Calculated properties

Calculations on the reaction hfac* + H2O* → Hhfac* + OH* on Ru(0001) (Hhfac: hexafluoroacetylacetone (enol), hfac: hexafluoroacetylacetonate) with RPBE//rev-vdW-DF2 (remark: not checked against measurements) yield an energy of reaction with all species adsorbed separately of 0.09 eV.